Computed values

cubic In2O3 (Ia-3) doped with 1.9×10²¹ cm⁻³ I (4.17% of the O sites), non-SOC calculation, ordered array of neutral impurities, host at its undoped r2SCAN lattice constants
functional: HSE06 on r2SCAN geometries
remark: not checked against measurements
calculated mean energy of the second-lowest I p level in the gap (above the valence band edge): 0.74 eV
calculated bottom of the second-lowest I p level in the gap (above the valence band edge): 0.73 eV
calculated top of the second-lowest I p level in the gap (above the valence band edge): 0.76 eV
filling of the second-lowest I p level in the gap: 100 %
share on I of the second-lowest I p level in the gap: 29 %